With DFT (PBE), we obtain for ordered Si0.5Ge0.5 (space group Ama2) (+1% uniaxial strain along [010]) a strain energy per atom of 0.762 meV/atom and an axial stress under uniaxial loading (tensile positive) of 1.091 GPa.
Calculations on CdHgSTe (space group R3m) (+0.75% shear strain between [1-100] and [0001]) with PET-OMat-S (machine-learned potential) yield a strain energy per atom of 0.043 meV/atom and a shear stress of 0.061 GPa.
Calculations on β-Li3PO4 (space group Pmn21) (+0.8% uniaxial strain along [001]) with MACE-MPA-0 (machine-learned potential) yield a strain energy per atom of 0.241 meV/atom and an axial stress under uniaxial loading (tensile positive) of 0.943 GPa.
With PBE+D3(BJ), we obtain for ZrSnAs2I2 (space group P2/m) (+2% biaxial strain in the (100) plane) (remark: doubtful) a strain energy per atom of 2.548 meV/atom.
Calculations on AuAg3 (space group Cmmm) (+3% uniaxial strain along [001]) with EAM (force field) yield a strain energy per atom of 3.931 meV/atom and an axial stress under uniaxial loading (tensile positive) of 2.259 GPa.
With MEAM (force field), we obtain for CrFe2 (space group Fmmm) (+1% biaxial strain in the (001) plane, other dimensions held) a strain energy per atom of 3.130 meV/atom and an average of the two in-plane principal stresses (tension taken as positive) of 4.131 GPa.
With DFT-LDA, we obtain for ordered Si0.25Ge0.75 (space group P3m1) (+1.5% biaxial strain in the (0001) plane) a strain energy per atom of 5.636 meV/atom and an average of the two in-plane principal stresses (tension taken as positive) of 2.693 GPa.
Calculations on PbSbS2Br (space group C2/m) (+1% uniaxial strain along [100]) with SevenNet-l3i5 (machine-learned potential) yield a strain energy per atom of 0.262 meV/atom and an axial stress under uniaxial loading (tensile positive) of 0.286 GPa.
Calculations on MgNiTi2O6 (space group R3) (+2% biaxial strain in the (0001) plane, other dimensions held) with SevenNet-l3i5+D3(BJ) (machine-learned potential) yield a strain energy per atom of 11.34 meV/atom and an average of the two in-plane principal stresses (tension taken as positive) of 8.588 GPa.
Calculations on rutile-type SiO2 (+3.6% shear strain between [100] and [001]) with PET-MAD-S 1.6 (machine-learned potential) yield a strain energy per atom of 7.985 meV/atom and a shear stress of 9.165 GPa.
Calculations on BeZnSeTe (space group Pmm2) (+3.6% biaxial strain in the (100) plane) with DFT-LDA yield a strain energy per atom of 12.31 meV/atom and an average of the two in-plane principal stresses (tension taken as positive) of 2.339 GPa.
With DFT (PBEsol), we obtain for YScTa2O8 (space group P2) (+1.6% uniaxial strain along [010]) a strain energy per atom of 0.789 meV/atom and an axial stress under uniaxial loading (tensile positive) of 1.594 GPa.